Computed values

1. dissociation of aqueous [WO(C₆H₆O₇)(OH)₂] into H⁺ and [WO₂(C₆H₆O₇)(OH)]⁻, ligand, in any protonation state: citrate: LC-ωPBE-D3(BJ)/SMD//B3LYP-D4 with no outer waters and a literature proton hydration energy (remark: the same calculation in ωB97M-V/SMD missed its lab check; the method's mean absolute error on like measurements is 4.1 log units) pKa at 25 °C 1.5
2. Mo(110) surface with a 1/2 ML (2×1) oxygen overlayer in threefold sites, O atom (bonded to C, and to Mo of the surface) of intact adsorbed RuCpEt(CO)2, areal coverage of 0.89 per square nanometer: r²SCAN+rVV10 bond length O-C 1.24 Å, bond length O-Mo (to the surface) 2.20 Å, height above the adsorbate-free surface's top heavy atom 1.1 Å
3. Si(100)-(2×1), with one NH2 and one H on each dimer, and every NH2 on the same side of the row, surface Si atom (bonded to N and 2 Si, and to O of the adsorbate; 1.5 Å below the adsorbate-free surface's top heavy atom) beside reacted acetylacetone (enol) (inserted into a surface Si-Si bond), coverage 0.85 per nm²: r²SCAN+rVV10 (remark: other products may be lower) bond length Si-N 1.71 Å, bond length Si-Si 2.36 Å, bond length Si-O (to the adsorbate) 1.67 Å
4. amorphous indium zinc oxide with an atomic In:Zn ratio of 1:3, Zn atom (neighbours O at 1.97, 1.97, 2.00 and 2.04 Å; nearest metal Zn at 2.87 Å; 3.69 Å from the defect) at an O vacancy (charge +2; the missing O was bonded to 3 In and 1 Zn; nearest metals In at 2.0 Å, In at 2.2 Å, In at 2.6 Å, Zn at 2.8 Å and Zn at 2.9 Å): DFT-r2SCAN (remark: such values missed their lab check; a learned potential made the glass; includes a lasting rearrangement of the glass) quadrupole coupling C_Q of ⁶⁷Zn 22.2 MHz, field-gradient asymmetry η 0.82
5. reaction [Co(C₂H₃N₃)(H₂O)₅]²⁺ ⇌ [Co(C₂H₂N₃)(H₂O)₅]⁺ + H⁺ in aqueous solution, ligand, in any protonation state: 1,2,4-triazole: PBE0-D3(BJ)/SMD//B3LYP-D4 with 12 explicit outer waters (remark: the same calculation in ωB97M-V/SMD missed its lab check; the method's mean absolute error on like measurements is 2.2 log units) pKa at 25 °C 4.3
6. SiBr₃CH₃ adsorbed on the Si-terminated (101̄1) surface of hexagonal MoSi₂: detailed balance with unit sticking on r²SCAN+rVV10//rev-vdW-DF2 (remark: the same calculation in rev-vdW-DF2 missed its lab check on binding energies) log10 of the desorption rate constant in s⁻¹ (200 °C) 11.5, log10 of the desorption rate constant in s⁻¹ (300 °C) 12.4, log10 of the desorption rate constant in s⁻¹ (400 °C) 12.9
7. reaction Ru(EtCp)2* → Ru(cyclo[C(CHCH3)CHCHCHCH])(EtCp)* + H* on Ru(0001) precovered with 1.3 (EtCp) per nm², 1.59 nm² of surface per periodic cell: harmonic transition-state theory on rev-vdW-DF2 (remark: this method missed its lab check on clean surfaces' barriers; may be too fast, as any rise to the separated fragments isn't counted) log10 of the forward rate constant in s⁻¹ (200 °C) 8.2, log10 of the forward rate constant in s⁻¹ (300 °C) 9.1, log10 of the forward rate constant in s⁻¹ (400 °C) 9.7
8. bare (110) face of W, one impact of a neutral 25 eV H atom, launched straight down at a 0 K slab, toward a spot 0.1 Å from the highest W atom, on a line 0.10 Å from a top W and 1.48 Å from another W 2.1 Å below the top, depths counted down from the highest host atom, negative values lying above it: r²SCAN molecular dynamics (remark: one trajectory, not a mean; leaves out the loss to the electrons, which may be larger) gain in potential energy (at 5.3 fs) -2.24 eV, gain in potential energy (at 6.1 fs) -1.13 eV, gain in potential energy (at 46.4 fs) 0.34 eV